Calculations on the reactant complex of the gas-phase ligand exchange Ti(C2H5)Cl3 + Zn(C2H5)2 → Ti(C2H5)2Cl2 + Zn(C2H5)Cl (singlet) with ωB97X-D3(BJ) yield a distance between the Zn and Cl atoms that become bonded in the reaction of 2.61 Å and a Zn-Cl MBO (bond formed on reaction) of 0.25.